Computed values

CdCl2-type NiCl2, 2D sheet, 3 monolayers
functional: LDA+U
net magnetic moment μ: 0.7 Bohr magnetons per atom